Computed values

When Ba$_{2}$ZrMoO$_{6}$ (barium zirconium molybdenum oxide) [P4/mmm] (bands: r2scan, kelvin: 600) is calculated with r2SCAN+DMFT on the frontier bands at 600 K, paramagnetic, the long-lived local moment from DMFT on the frontier bands is 1.9 Bohr magnetons. When Ti$_{2}$VO$_{6}$ (titanium vanadium oxide) [P4$_{2}$/mnm] (bands: r2scan, kelvin: 600) is calculated with r2SCAN+DMFT on the frontier bands at 600 K, paramagnetic, the long-lived local moment from DMFT on the frontier bands is 1 Bohr magnetons.